Computed values

Compound & Symmetry & Case & Theory & Remark & Result \\
\hline
gaseous ZrCpCl2 & - & name: dichloro(cyclopentadienyl)zirconium & B2GP-PLYP-D3(BJ)//ωB97X-D3(BJ) & not checked against measurements; a ground state's spin is unsure & AEA 0.85 eV; E(neutral) − E(anion) at the anion's equilibrium geometry 1.09 eV \\
BAs & F-43m, no. 216 & (111) coherent twin boundary, rotation twin, with 2×10²⁰ mobile holes per cubic centimetre & LDA on r2SCAN geometries & not checked against measurements & planar fault energy -1.7 mJ/m² \\
CH3CHCHC adsorbed on the Al-terminated (110) surface of γ-TiAl & - & - & rev-vdW-DF2 & - & net charge of the adsorbed species by Bader analysis -1.86 e; work function shift on adsorption at 1 adsorbate per 1.37 nm² -0.37 eV; harmonic ν_max of the adsorbate 3022 1/cm \\
SiO2(101) surface (α-cristobalite) bearing 4.9 OH/nm² as single silanols & - & reaction O-Mg(C5H5)* + NH3 → O-Mg(NH2)* + CpH (co-reactant's ligand exchange; following O-H* + MgCp2 → O-Mg(C5H5)* + CpH; the grafted Mg is bonded to one O and one OH of the surface), 1.63 nm² surface cell & HSE06-D3(BJ)//r2SCAN+rVV10 & not checked against measurements & adsorption energy prior to reaction, negative for binding -1.08 eV; E(separated products, best site found) − E(separated reactants) 1.17 eV \\
added hydrogen atom in amorphous Ru50Ta50 & - & one simulation box, energy maximum along the lowest-barrier percolating route, surrounded by Ta at 1.79, 1.81 and 1.82 Å, before zero-point correction & DFT (r2SCAN) & this method missed its lab check on diffusion barriers; for H in metallic glasses such barriers are mostly above the measured ones; a learned potential made the glass & per-atom permeation barrier relative to gaseous H2 0.20 eV; activation energy for diffusion 0.43 eV \\
gas-phase dissociative ionization e⁻ + SnMeI → SnI⁺ + CH3 + 2 e⁻ & - & - & PBE0-D3(BJ)//ωB97X-D3(BJ) & not checked against measurements & thermodynamic threshold energy at 0 K 9.26 eV \\
free-standing (101) slab of tetragonal (P42/nmc) HfO2 with 6 cation layers & - & indexed on a 3.6 × 3.6 × 5.2 Å cell, bare, doped with 2 N for O and 1 O vacancy per 45 Å² cell, dopants in the second cation layer & LDA on r2SCAN+rVV10 geometries & the same calculation in r2SCAN+rVV10 missed its lab check; the doped film is only metastable; the doped film is only metastable with the dopants in the middle & ΔE_seg referenced to the centre of the slab (negative favours segregation) -0.582 eV per N \\
the gas-phase ligand exchange Rh(CH2CHCH2)3 + Al(CH3)2Cl → Rh(CH2CHCH2)2Cl + Al(CH2CHCH2)(CH3)2 & - & - & ωB97M-V//ωB97X-D3(BJ) & - & Eckart κ(T) for the highest transition state at T = 100 °C 1; Eckart κ(T) for the highest transition state at T = 200 °C 1; Eckart κ(T) for the highest transition state at T = 300 °C 1; Eckart κ(T) for the highest transition state at T = 400 °C 1 \\
antiparallel bilayer of MoSe2 on WSe2 midway between AbA BaB and AbA CbC stacking & - & letters run bottom to top, capital letters denote anions, lattice-matched by strain, E_ext = D/ε_0 out of plane, positive upward, no ionic relaxation in the field & DFT (LDA) & not checked against measurements & energy relative to AbA BaB stacking at -2 V/nm 32.88 meV per unit cell; energy relative to AbA BaB stacking at -1 V/nm 32.88 meV per unit cell; energy relative to AbA BaB stacking at -0.4 V/nm 32.87 meV per unit cell; energy relative to AbA BaB stacking at 0 V/nm 32.86 meV per unit cell; energy relative to AbA BaB stacking at 0.4 V/nm 32.84 meV per unit cell; energy relative to AbA BaB stacking at 1 V/nm 32.81 meV per unit cell \\
isolated neutral Se–Pd diatomic system & - & lowest-energy state found, μ > 0 for Pd(δ+) polarity & scalar-relativistic r2SCAN & the basis may hold a barely bound electron too tightly & dipole moment at R = 0.35 Å -1.35 D \\
rutile SnO2 & P42/mnm & F on O's site next to a vacancy of Sn, charge -3, atom: F with 2 Sn at 2.04 to 2.08 Å, part of the defect & PBEsol ΔSCF on r2SCAN geometries & such values missed their lab check, which had only other elements & F 1s binding energy minus that of fluorine substituting for oxygen in charge state +1 -2.13 eV \\
Zn(OCH2CF3) + Cl⁺ dissociation channel of isolated ZnCl(OCH2CF3)⁺ & - & - & ωB97M-V//ωB97X-D3(BJ) & not checked against measurements & E_diss at 0 K 7.21 eV \\
Cu (111), bare & - & reaction C2H3O2* + H2 → AcOH + H* at a full inhibitor layer of acetic acid (bound by AcOH → C2H3O2* + ½ H2; 6.7 per nm²), 1.48 nm² supercell & RPBE//r2SCAN+rVV10 & r2SCAN+rVV10 missed its lab check on layers' densities and losses; other bonds change too & reaction energy to the adsorbed products, relative to the separated reactants 0.28 eV; E(separated products) − E(separated reactants) -0.55 eV; desorption energy E_des of the gas-phase product -0.83 eV \\
zinc-blende CdS & F-43m, no. 216 & interstitial Cr (Cr_i) & DFT (r2SCAN) & - & minimum Cr–S interatomic distance in charge state +3 2.30 Å; minimum Cr–S interatomic distance in charge state +2 2.39 Å \\
O at the coincidence interface of Ir(111) with O-terminated α-quartz SiO2(0001) & - & one solute atom per 0.83 nm², matched at 13:4 surface cells, rotated by 13.9°, SiO2 strained by -0.4% and -0.4% & DFT-PBEsol & the same calculation in r2SCAN missed its lab check; an idealized interface, with no sites tried inside the SiO2; the partner has distorted; the fracture surfaces are metastable; the bare oxygen-rich face may have a lower form & change in Griffith work of interfacial separation per solute atom (Rice-Wang, negative if embrittling), solute on the iridium fracture surface -1.01 eV \\
F-doped β-Ga2O3 (C2/m, 1.11% of O sites substituted, 6.3×10²⁰ cm⁻³) & - & neutral dopants periodically arranged on C_s sites adjoining 3 Ga (including 1 tetrahedral), undoped lattice constants from r2SCAN, SOC omitted & DFT (r2SCAN) & not checked against measurements; another form is close in energy, and other methods may prefer it & Fermi level relative to the conduction band minimum of the undoped host at the same electron concentration with a jellium background 0.840 eV \\
parallel bilayer of MgCl2 on H-MoTe2 in AbA CaB stacking & - & atomic planes listed from the bottom, A/B/C for anions, layers strained to share one in-plane unit cell & DFT (LDA) & not checked against measurements & calculated band gap 1.2 eV \\
the reaction CH3CH2C* → CH3CHC* + H* on Al/Sc-terminated Al3Sc(111) & - & - & optB88-vdW//rev-vdW-DF2 & not checked against measurements & reaction energy with each species adsorbed separately -0.30 eV \\
gaseous SnH2(NH2)2 & - & name: diamidodihydridotin & binary-encounter-Bethe (BEB) theory on Hartree-Fock orbitals with an ωB97M-V threshold & not checked against measurements & total EI cross section (70 eV) 9.68 Å²; total EI cross section (100 eV) 9.31 Å²; total EI cross section (200 eV) 7.25 Å²; total EI cross section (500 eV) 4.19 Å²; total EI cross section (1000 eV) 2.52 Å² \\
4H-SiC(0001):H (1 H per top Si) & - & band of the torsion of CH3 bonded to Si (2 modes per cell) at the reacting site after the step Si-H* + SiMe3(NMe2) → Si-SiMe3* + HNMe2, cell area 1.0 nm² & r2SCAN+rVV10 & the product may have lower forms; less sure, as it couples to atoms that were held & harmonic wavenumber of the lowest mode in the band 312 1/cm; ω_harm (highest mode of the band) 321 1/cm \\
bare TiN (100) substrate & - & C atom (bonded to 3 H and Si; one of 2 alike) of intact adsorbed SiMe2(NMe2)2, at a coverage of 0.86/nm² & r2SCAN ΔSCF on r2SCAN+rVV10 geometries & its lab check passed, but had no case like this; the hole is probably overscreened in this small cell & carbon 1s electron binding energy below the Fermi level after calibration against a single experimental peak 285.92 eV \\
F-doped silicon oxide (SiOF) with 7 at.% F (amorphous Si36F8O68 model) & - & reaction Si-O + H2 → Si-H + H-O of one molecule with one Si-O bond, for one representative 1.62 Å Si–O bond, attacked Si coordinated by 4 O, leaving O by 2 Si, Si–O–Si angle 150° & r2SCAN+rVV10 & this method missed its lab check on reaction energies; the glass is a bond-switching model & Gibbs free energy of reaction at 25 °C with each gas at 1 bar 1.80 eV; Gibbs free energy of reaction at 400 °C with each gas at 1 bar 2.28 eV; Gibbs free energy of reaction at 900 °C with each gas at 1 bar 2.91 eV \\
gaseous GeH2Br2 & - & name: dibromogermane & binary-encounter-Bethe (BEB) theory on Hartree-Fock orbitals with an ωB97M-V threshold & not checked against measurements & total EI cross section (12 eV) 0.350 Å²; total EI cross section (15 eV) 2.15 Å²; total EI cross section (20 eV) 5.29 Å²; total EI cross section (30 eV) 9.07 Å²; total EI cross section (50 eV) 11.6 Å²; total EI cross section (70 eV) 11.7 Å² \\
gaseous GeCl3(NiPr2) & - & name: trichloro(diisopropylamino)germane & ωB97M-V//ωB97X-D3(BJ) & - & Cl 3p character of the added electron's orbital in the geometry-optimised anion 41 %; Ge 4s character of the added electron's orbital in the geometry-optimised anion 28 %; Ge 4p character of the added electron's orbital in the geometry-optimised anion 17 %; N 2p character of the added electron's orbital in the geometry-optimised anion 7 %; rms radius of the anion orbital holding the extra electron after geometry relaxation 2.2 Å \\